DFT results

According to rev-vdW-DF2, Cd substituting for Al (next to 6 Al, 3 Co, 2 Rh and 3 Ru) in RuRhCoAl3 [P3m1] (1 in 18) (remark: doubtful: it includes the strain energy of another functional's geometry) has a substitution energy of 2.87 eV. According to optB88-vdW, N substituting for O (next to 1 Mg and 3 Sn) in MgSnO2 [Ama2] (1 in 16) (remark: doubtful: it includes the strain energy of another functional's geometry) has a substitution energy of 4.54 eV. According to PBEsol, a Hg dopant on an Au site in Pd3Au2In3 [P6_3/mcm, hexagonal] (1-in-8 replacement) has a substitution energy of 0.14 eV. At the r²SCAN+SOC level, Cl substituting for Se (site 4 of 5) in CdHg3ZnSe5 [Imm2] (1 in 15) (remark: doubtful: it includes the strain energy of another functional's geometry) shows a substitution energy of 0.00 eV. According to r²SCAN+rVV10, an In dopant on an Ir site in IrNi3 [P4/mmm, tetragonal] (1-in-8 replacement) has a substitution energy of -0.13 eV. According to LDA, an Al dopant on a Ni site (next to 1 Co, 1 Ge, 7 Ni and 4 Si) in CoNi7Si2Ge2 [Pm, monoclinic] (1-in-14 replacement) (remark: doubtful: it includes the strain energy of another functional's geometry) has a substitution energy of 0.82 eV. According to PBEsol, a Sr dopant on a La site in LaNi2Al3 [P6/mmm, hexagonal] (1-in-9 replacement) has a substitution energy of 1.19 eV. According to PBEsol, Ag substituting for Sn in ZnSnSb2 [I-42d] (1 in 8) has a substitution energy of 1.12 eV. According to SOGGA, an Al dopant on a Ge site in Ta2V2GeSi [P4mm, tetragonal] (1-in-4 replacement) (remark: doubtful: it includes the strain energy of another functional's geometry) has a substitution energy of 0.96 eV. According to SOGGA11, a Sc dopant on a Ca site in CaAg2In2 [Fmmm, orthorhombic] (1-in-6 replacement) (remark: doubtful: it includes the strain energy of another functional's geometry) has a substitution energy of 0.79 eV. At the MACE-MPA-0 (machine-learned potential) level, a Nb dopant on a vanadium site in Ta2V3Co [R-3m, rhombohedral] (1-in-12 replacement) shows a substitution energy of 0.78 eV. According to PBEsol, As substituting for Nb in D022 NbAl3 [I4/mmm] (1 in 9) has a substitution energy of 3.14 eV. At the HSE06 level, a Cu dopant on a Ti site (site 2 of 2) in D024 TiPt3 (1-in-8 replacement) (remark: doubtful: it includes the strain energy of another functional's geometry) shows a substitution energy of 3.08 eV. At the r²SCAN+rVV10 level, a Ga dopant on a Cd site in CdHgZn2S4 [Pm, monoclinic] (1-in-4 replacement) (remark: doubtful: it includes the strain energy of another functional's geometry) shows a substitution energy of 0.82 eV. According to PBEsol, Bi substituting for Sn (site 2 of 3) in La2Pd3TiSn4 [C222] (1 in 12) has a substitution energy of 0.68 eV. According to TM, a Ti dopant on a Mo site in D019 MoIr3 (1-in-6 replacement) (remark: doubtful: it includes the strain energy of another functional's geometry) has a substitution energy of -1.82 eV.